Calculated properties

## Zn and Zr co-doped wurtzite AlN (8.33% and 8.33% of cation sites, respectively), (0001) film at +3% biaxial strain, one quasi-random Al40Zn4Zr4N48 cell, uniform polarization reversal through the layered hexagonal structure
r²SCAN results
remark: the same calculation in r2SCAN+rVV10 missed its lab check; real films switch at far lower fields
intrinsic coercive field from the path's steepest slope (forward): 19.2 MV/cm
intrinsic coercive field from the path's steepest slope (backward): 19.6 MV/cm

## polar orthorhombic (Pca21) HfO2 with N on 3.12% of the anion sites and compensating vacancies on 1.56% of the O sites, (001) film at -2% biaxial strain, Hf32O61N2 cell, uniform polarization reversal with oxygen crossing the cation planes, through Pbcm
r²SCAN results
remark: the same calculation in r2SCAN+rVV10 missed its lab check; real films switch at far lower fields
intrinsic coercive field from the path's steepest slope (forward): 23.2 MV/cm
intrinsic coercive field from the path's steepest slope (backward): 21.2 MV/cm

## polar Pca2₁ phase of Hf0.25Zr0.75O2 with 6.25 cat.% Mg and compensating vacancies on 3.12% of O sites, stress-free, one quasi-random Zr23Hf7Mg2O62 cell, uniform polarization reversal with oxygen crossing the cation planes, through Pbcm
r2SCAN+rVV10 results
remark: this method missed its lab check; real films switch at far lower fields
intrinsic coercive field from the path's steepest slope (forward): 18.8 MV/cm
intrinsic coercive field from the path's steepest slope (backward): 13.2 MV/cm

## wurtzite AlN with Mg on 16.7% of the cation sites and Hf on 16.7% of the cation sites, (0001) film at +2% biaxial strain, one quasi-random Al32Mg8Hf8N48 cell, uniform polarization reversal through the layered hexagonal structure
r²SCAN results
remark: the same calculation in r2SCAN+rVV10 missed its lab check; real films switch at far lower fields
intrinsic coercive field from the path's steepest slope (forward): 16.2 MV/cm
intrinsic coercive field from the path's steepest slope (backward): 15.6 MV/cm

## Zn and Hf co-doped wurtzite AlN (16.7% and 16.7% of cation sites, respectively), (0001) film at +3% biaxial strain, one quasi-random Al32Zn8Hf8N48 cell, uniform polarization reversal through the layered hexagonal structure
PBEsol results
remark: the same calculation in r2SCAN+rVV10 missed its lab check; real films switch at far lower fields
intrinsic coercive field from the path's steepest slope (forward): 13.7 MV/cm
intrinsic coercive field from the path's steepest slope (backward): 13.3 MV/cm

## wurtzite GaN with Be on 8.33% of the cation sites and Si on 8.33% of the cation sites, stress-free, one quasi-random Ga40Be4Si4N48 cell, uniform polarization reversal through the layered hexagonal structure
r2SCAN+rVV10 results
remark: this method missed its lab check; real films switch at far lower fields
intrinsic coercive field from the path's steepest slope (forward): 37.7 MV/cm
intrinsic coercive field from the path's steepest slope (backward): 37.5 MV/cm

## polar orthorhombic (Pca21) Hf0.5Zr0.5O2 with Sc on 6.25% of the cation sites and H on 3.12% of the anion sites, stress-free, one quasi-random Hf15Zr15Sc2O62H2 cell, uniform polarization reversal with oxygen crossing the cation planes, through Pbcm
PBEsol results
remark: the same calculation in r2SCAN+rVV10 missed its lab check; real films switch at far lower fields
intrinsic coercive field from the path's steepest slope (forward): 15.4 MV/cm
intrinsic coercive field from the path's steepest slope (backward): 15.3 MV/cm

## w-ZnO with 8.33% Se on the anion sublattice, stress-free, Zn48O44Se4 cell, uniform polarization reversal through the layered hexagonal structure
LDA results
remark: the same calculation in r2SCAN+rVV10 missed its lab check; real films switch at far lower fields
intrinsic coercive field from the path's steepest slope (forward): 26.1 MV/cm
intrinsic coercive field from the path's steepest slope (backward): 26.0 MV/cm

## polar Pca2₁ phase of HfO2 with 6.25 cat.% Nd and compensating vacancies on 1.56% of O sites, (111) film at 0% biaxial strain, one quasi-random Hf30Nd2O63 cell, uniform polarization reversal with the polar and spacer layers swapping roles
r2SCAN+rVV10 results
remark: this method missed its lab check; real films switch at far lower fields
intrinsic coercive field from the path's steepest slope (forward): 14.2 MV/cm
intrinsic coercive field from the path's steepest slope (backward): 8.8 MV/cm

## polar Pca2₁ phase of HfO2 with 6.25 cat.% Y and compensating vacancies on 1.56% of O sites, (111) film at -2% biaxial strain, one quasi-random Hf30Y2O63 cell, uniform polarization reversal through the tetragonal structure
r2SCAN+rVV10 results
remark: this method missed its lab check; real films switch at far lower fields
intrinsic coercive field from the path's steepest slope (forward): 12.6 MV/cm
intrinsic coercive field from the path's steepest slope (backward): 10.5 MV/cm

## polar Pca2₁ Hf0.5Zr0.5O2 with cation-site Al and anion-site H fractions of 6.25% and 3.12% respectively, stress-free, one quasi-random Hf15Zr15Al2O62H2 cell, uniform polarization reversal through the tetragonal structure
r²SCAN results
remark: the same calculation in r2SCAN+rVV10 missed its lab check; real films switch at far lower fields
intrinsic coercive field from the path's steepest slope (forward): 9.7 MV/cm
intrinsic coercive field from the path's steepest slope (backward): 6.4 MV/cm

## In and Lu co-doped wurtzite AlN (4.17% and 4.17% of cation sites, respectively), stress-free, one quasi-random Al44In2Lu2N48 cell, uniform polarization reversal through the layered hexagonal structure
r2SCAN+rVV10 results
remark: this method missed its lab check; real films switch at far lower fields
intrinsic coercive field from the path's steepest slope (forward): 30.9 MV/cm
intrinsic coercive field from the path's steepest slope (backward): 30.5 MV/cm

## polar Pca2₁ ZrO2 with cation-site Al and anion-site Cl fractions of 3.12% and 1.56% respectively, stress-free, one quasi-random Zr31AlO63Cl cell, uniform polarization reversal with the polar and spacer layers swapping roles
r2SCAN+rVV10 results
remark: this method missed its lab check; real films switch at far lower fields
intrinsic coercive field from the path's steepest slope (forward): 9.4 MV/cm
intrinsic coercive field from the path's steepest slope (backward): 5.0 MV/cm

## Mg,W-codoped polar orthorhombic Hf0.5Zr0.5O2 (Pca2₁) with 3.12% Mg and 3.12% W on the cation sites, stress-free, one quasi-random Hf15Zr15MgWO64 cell, uniform polarization reversal through the tetragonal structure
PBEsol results
remark: the same calculation in r2SCAN+rVV10 missed its lab check; the tetragonal structure is no minimum here, so the path may pass by others; real films switch at far lower fields
intrinsic coercive field from the path's steepest slope (forward): 13.4 MV/cm
intrinsic coercive field from the path's steepest slope (backward): 12.8 MV/cm

## Ca,Ta-codoped polar orthorhombic HfO2 (Pca2₁) with 6.25% Ca and 12.5% Ta on the cation sites, stress-free, one quasi-random Hf26Ta4Ca2O64 cell, uniform polarization reversal through the tetragonal structure
r²SCAN results
remark: the same calculation in r2SCAN+rVV10 missed its lab check; real films switch at far lower fields
intrinsic coercive field from the path's steepest slope (forward): 13.4 MV/cm
intrinsic coercive field from the path's steepest slope (backward): 15.8 MV/cm

## Y,W-codoped polar orthorhombic Hf0.5Zr0.5O2 (Pca2₁) with 6.25% Y and 3.12% W on the cation sites, stress-free, one quasi-random Zr15Hf14Y2WO64 cell, uniform polarization reversal with the polar and spacer layers swapping roles
r²SCAN results
remark: the same calculation in r2SCAN+rVV10 missed its lab check; real films switch at far lower fields
intrinsic coercive field from the path's steepest slope (forward): 9.9 MV/cm
intrinsic coercive field from the path's steepest slope (backward): 10.3 MV/cm

## polar Pca2₁ phase of HfO2 with 6.25 cat.% La and compensating vacancies on 1.56% of O sites, (001) film at -3% biaxial strain, one quasi-random Hf30La2O63 cell, uniform polarization reversal with the polar and spacer layers swapping roles
r²SCAN results
remark: the same calculation in r2SCAN+rVV10 missed its lab check; real films switch at far lower fields
intrinsic coercive field from the path's steepest slope (forward): 14.7 MV/cm
intrinsic coercive field from the path's steepest slope (backward): 7.5 MV/cm

## polar Pca2₁ phase of Hf0.25Zr0.75O2 with 6.25 cat.% Sc and compensating vacancies on 1.56% of O sites, stress-free, one quasi-random Zr23Hf7Sc2O63 cell, uniform polarization reversal through the tetragonal structure
r²SCAN results
remark: the same calculation in r2SCAN+rVV10 missed its lab check; real films switch at far lower fields
intrinsic coercive field from the path's steepest slope (forward): 9.8 MV/cm
intrinsic coercive field from the path's steepest slope (backward): 9.0 MV/cm

## Sn-substituted Pca2₁ HfO2, 6.25% of cation sites, (001) film at 0% biaxial strain, one quasi-random Hf30Sn2O64 cell, uniform polarization reversal through the tetragonal structure
r2SCAN+rVV10 results
remark: this method missed its lab check; real films switch at far lower fields
intrinsic coercive field from the path's steepest slope (forward): 20.5 MV/cm
intrinsic coercive field from the path's steepest slope (backward): 19.8 MV/cm

## Ca,Nb-codoped polar orthorhombic ZrO2 (Pca2₁) with 6.25% Ca and 12.5% Nb on the cation sites, stress-free, one quasi-random Zr26Nb4Ca2O64 cell, uniform polarization reversal with the polar and spacer layers swapping roles
r²SCAN results
remark: the same calculation in r2SCAN+rVV10 missed its lab check; real films switch at far lower fields
intrinsic coercive field from the path's steepest slope (forward): 7.3 MV/cm
intrinsic coercive field from the path's steepest slope (backward): 7.4 MV/cm

## polar Pca2₁ phase of HfO2 with 6.25 cat.% In and compensating vacancies on 1.56% of O sites, (001) film at +2% biaxial strain, one quasi-random Hf30In2O63 cell, uniform polarization reversal with the polar and spacer layers swapping roles
r2SCAN+rVV10 results
remark: this method missed its lab check; the path passes a structure below both polar states; real films switch at far lower fields
intrinsic coercive field from the path's steepest slope (forward): 29.5 MV/cm
intrinsic coercive field from the path's steepest slope (backward): 37.1 MV/cm

## polar Pca2₁ phase of Hf0.5Zr0.5O2 with 3.12 cat.% Sr and compensating vacancies on 1.56% of O sites, (111) film at -1% biaxial strain, one quasi-random Zr16Hf15SrO63 cell, uniform polarization reversal through the tetragonal structure
LDA results
remark: the same calculation in r2SCAN+rVV10 missed its lab check; real films switch at far lower fields
intrinsic coercive field from the path's steepest slope (forward): 10.2 MV/cm
intrinsic coercive field from the path's steepest slope (backward): 7.7 MV/cm

## polar Pca2₁ phase of ZrO2 with 6.25 cat.% Er and compensating vacancies on 1.56% of O sites, (001) film at 0% biaxial strain, one quasi-random Zr30Er2O63 cell, uniform polarization reversal with the polar and spacer layers swapping roles
r²SCAN results
remark: the same calculation in r2SCAN+rVV10 missed its lab check; real films switch at far lower fields
intrinsic coercive field from the path's steepest slope (forward): 7.4 MV/cm
intrinsic coercive field from the path's steepest slope (backward): 5.4 MV/cm

## polar Pca2₁ phase of Hf0.75Zr0.25O2 with 6.25 cat.% Al and compensating vacancies on 1.56% of O sites, stress-free, one quasi-random Hf23Zr7Al2O63 cell, uniform polarization reversal through the tetragonal structure
PBEsol results
remark: the same calculation in r2SCAN+rVV10 missed its lab check; the tetragonal structure is distorted; real films switch at far lower fields
intrinsic coercive field from the path's steepest slope (forward): 11.2 MV/cm
intrinsic coercive field from the path's steepest slope (backward): 7.6 MV/cm

## polar Pca2₁ phase of ZrO2 with 6.25 cat.% Ga and compensating vacancies on 1.56% of O sites, (001) film at +1% biaxial strain, one quasi-random Zr30Ga2O63 cell, uniform polarization reversal with oxygen crossing the cation planes, through Pbcm
r²SCAN results
remark: the same calculation in r2SCAN+rVV10 missed its lab check; real films switch at far lower fields
intrinsic coercive field from the path's steepest slope (forward): 16.4 MV/cm
intrinsic coercive field from the path's steepest slope (backward): 14.1 MV/cm

## polar Pca2₁ phase of ZrO2 with 6.25 cat.% Nd and compensating vacancies on 1.56% of O sites, (111) film at 0% biaxial strain, one quasi-random Zr30Nd2O63 cell, uniform polarization reversal with oxygen crossing the cation planes, through Pbcm
PBEsol results
remark: the same calculation in r2SCAN+rVV10 missed its lab check; real films switch at far lower fields
intrinsic coercive field from the path's steepest slope (forward): 15.4 MV/cm
intrinsic coercive field from the path's steepest slope (backward): 14.6 MV/cm

## wurtzite ZnO with Li on 8.33% of the cation sites and Al on 8.33% of the cation sites, stress-free, one quasi-random Zn40Li4Al4O48 cell, uniform polarization reversal through the layered hexagonal structure
r2SCAN+rVV10 results
remark: this method missed its lab check; real films switch at far lower fields
intrinsic coercive field from the path's steepest slope (forward): 14.5 MV/cm
intrinsic coercive field from the path's steepest slope (backward): 14.0 MV/cm

## polar orthorhombic (Pca21) Hf0.75Zr0.25O2 with Sc on 6.25% of the cation sites and compensating vacancies on 1.56% of the O sites, stress-free, one quasi-random Hf23Zr7Sc2O63 cell, uniform polarization reversal with the polar and spacer layers swapping roles
r²SCAN results
remark: the same calculation in r2SCAN+rVV10 missed its lab check; another path to the same state is lower; real films switch at far lower fields
intrinsic coercive field from the path's steepest slope (forward): 14.5 MV/cm
intrinsic coercive field from the path's steepest slope (backward): 13.4 MV/cm

## Mg and W co-doped wurtzite GaN (6.25% and 2.08% of cation sites, respectively), stress-free, one quasi-random Ga44Mg3WN48 cell, uniform polarization reversal through the layered hexagonal structure
r2SCAN+rVV10 results
remark: this method missed its lab check; real films switch at far lower fields
intrinsic coercive field from the path's steepest slope (forward): 36.2 MV/cm
intrinsic coercive field from the path's steepest slope (backward): 37.4 MV/cm

## Mg and Zr co-doped wurtzite AlN (16.7% and 16.7% of cation sites, respectively), (0001) film at -3% biaxial strain, one quasi-random Al32Mg8Zr8N48 cell, uniform polarization reversal through the layered hexagonal structure
PBEsol results
remark: the same calculation in r2SCAN+rVV10 missed its lab check; real films switch at far lower fields
intrinsic coercive field from the path's steepest slope (forward): 34.2 MV/cm
intrinsic coercive field from the path's steepest slope (backward): 33.6 MV/cm

## polar Pca2₁ phase of Hf0.5Zr0.5O2 with 12.5 cat.% Sc and compensating vacancies on 3.12% of O sites, (001) film at +2% biaxial strain, one quasi-random Hf14Zr14Sc4O62 cell, uniform polarization reversal through the tetragonal structure
PBEsol results
remark: the same calculation in r2SCAN+rVV10 missed its lab check; the tetragonal structure is distorted; real films switch at far lower fields
intrinsic coercive field from the path's steepest slope (forward): 6.4 MV/cm
intrinsic coercive field from the path's steepest slope (backward): 5.6 MV/cm

## polar orthorhombic (Pca21) ZrO2 with La on 6.25% of the cation sites and Nb on 6.25% of the cation sites, (001) film at +2% biaxial strain, one quasi-random Zr28La2Nb2O64 cell, uniform polarization reversal with oxygen crossing the cation planes, through Pbcm
PBEsol results
remark: the same calculation in r2SCAN+rVV10 missed its lab check; real films switch at far lower fields
intrinsic coercive field from the path's steepest slope (forward): 13.8 MV/cm
intrinsic coercive field from the path's steepest slope (backward): 13.8 MV/cm